crystal  symmetry  case  functional  remark  result
m-ZrO2  -  Au_Zr center, overall spin moment 1 μB when the defect charge is +2, 0 μB when it is +1, metastable arrangement when it is +1  HISS  the host also self-traps holes; such barriers missed their lab check, and real ones can be far lower  classical capture barrier from the configuration-coordinate curves (hole capture at charge +1) 0.04 eV; Marcus capture barrier (hole capture at charge +1) 0.04 eV
V_O near the interfaces of SiO2 on polar-terminated Al0.25Ga0.75N  -  3.0 Å into the amorphous SiO2 from interface 1, the metal face, (0001), of Al0.25Ga0.75N against SiO2, total charge +1, reaction: Si-H-Si → Si-Si + H on a nearby anion  HSE06 hybrid DFT  one path at one site in one model; not checked against measurements  forward barrier 1.90 eV; reverse barrier 1.56 eV; reaction energy (final less initial state) 0.34 eV
fivefold site of GaF3(01-12)  -  reaction Ga(acnac)* + 2 F* → Ga vacancy + GaF2(acnac)(g) (acnac = 4-iminopent-2-en-2-olate) at a top Ga atom (originally bonded to 5 F), 2.01 nm² supercell  RPBE//r²SCAN+rVV10  not checked against measurements  desorption energy of the etch product 1.74 eV
AlCl3 adsorbate on the RhAl(110) slab with mixed Al–Rh termination and a pre-existing adlayer of 3.0 PF3 units per nm²  -  supercell area of 1.01 nm²  optB88-vdW//rev-vdW-DF2  the same calculation in rev-vdW-DF2 missed its lab check on clean surfaces  adsorption energy (negative if bound) -1.94 eV
gaseous Zr(OMe)3(OMe2)  -  name: (dimethyl ether)trimethoxozirconium  ωB97M-V//ωB97X-D3(BJ)  not checked against measurements  adiabatic electron affinity (the anion is in loosely held pieces) 0.02 eV
AlAs (aluminum arsenide)  #216  As_Al at the Al core of the 90° Shockley partial dislocation, Burgers vector 1/6⟨112⟩, line along ⟨110⟩, glide plane (111), core structure: glide set, with the double-period reconstruction, one defect per 16.1 Å of line  r2SCAN meta-GGA  not checked against measurements; includes the potential of a charged line, which depends on the cell  transition level above the bulk valence band (+2/+1, at the core) 0.96 eV
W2C (tungsten carbide)  #162  vacancy-mediated migration of gold, W sublattice, paired with V_W, rich limits at the elemental references or the onset of spontaneous vacancy formation, other compounds not considered  r2SCAN meta-GGA  this method missed its lab check; diffusion in real samples may be far faster  activation energy of diffusion with equilibrium vacancies (W-rich) 4.10 eV; activation energy of diffusion with equilibrium vacancies (C-rich) 4.06 eV
amorphous Ga-Zn mixed oxide with a molar Ga-to-Zn ratio of 1:2  -  Zn atom (bonded to 4 O; 3.88 Å from the defect) at an O vacancy (charge 0; the missing O was bonded to 1 Ga and 2 Zn; nearest metals Ga at 1.5 Å, Zn at 1.5 Å, Zn at 2.1 Å, Ga at 3.2 Å and Zn at 3.4 Å)  HSE06 on r²SCAN geometries  such values missed their lab check; a learned potential made the glass  quadrupole coupling C_Q of ⁶⁷Zn 21.0 MHz
tetragonal SrTiO3(001) with TiO2 termination, initially bare, after exchange of 2.5 O/nm², each for 2 F  -  1.21 nm² supercell  HSE06//r²SCAN+rVV10  -  shift of the vacuum level from the unmodified surface (against the potential deep in the slab) 1.21 eV
cubic Y2O3  -  Hf_Y-Hf_Y pair, charge -1, spin 1/2, on the Y site with 6 O at a mean 2.28 Å and the Y site with 6 O at a mean 2.28 Å, about C1 symmetry, nucleus: Hf with 6 O at 2.01 to 2.20 Å, part of the defect, 3.45 Å from the atom with the most spin  HSE06 hybrid DFT  hardly checked against measurements for such a metal; the isotropic part lacks core polarization  principal ¹⁷⁷Hf hyperfine value (smallest in size) 2.78 MHz; principal ¹⁷⁷Hf hyperfine value (middle in size) 2.90 MHz; principal ¹⁷⁷Hf hyperfine value (largest in size) 3.25 MHz
3C-SiC  F-43m  Mg on Si's site, 3C polytype, charge +1, spin 3/2, about Td symmetry  PBEsol on HSE06 geometries  -  net spin on all the C atoms 2.67 electrons; net spin on all the Mg atoms 0.13 electrons; net spin on all the Si atoms 0.20 electrons
Mg at the Σ19 (331)[1-10] symmetric tilt grain boundary in fcc Al  -  one solute atom per 0.87 nm²  RPBE  the same calculation in r2SCAN missed its lab check  segregation energy from a substitutional site in bulk Al (negative if bound) (most stable site) -0.23 eV